amorphous-phase Hf2Si2O5N2, reaction Si-O + HCl → Si-Cl + H-O of one molecule with one Si-O bond, site selected as typical, Si–O distance 1.67 Å, first shell of 2 O and 2 N for the attacked Si and 2 Si for the leaving O, Si–O–Si = 129°; PBE0-D3(BJ) on r²SCAN+rVV10 geometries (remark: barely checked against measurements; a learned potential made the glass; other bonds change too; probably about 0.2 eV too low, to judge by coupled cluster on molecules; the search is unsure in glasses with a metal; the highest of 2 saddles); transition-state energy (relative to the free gas and the empty glass): 1.57 eV; activation barrier (from the molecule's lowest state beside the bond): 0.15 eV
low-cristobalite SiO2(101) carrying 4.9 single (Q³) SiOH groups per 100 Å², reaction O-W(NtBu)2(NMe2)* + NH3 → O-W(NtBu)(NH2)(NHtBu)(NMe2)* (addition across a double bond; following O-H* + W(NtBu)2(NMe2)2 → O-W(NtBu)2(NMe2)* + HNMe2; the grafted W is bonded to one O of the surface), 1.63 nm² supercell; r²SCAN+rVV10 (remark: not checked against measurements); transition-state energy (relative to the separated reactants): 0.84 eV; reverse barrier: 0.71 eV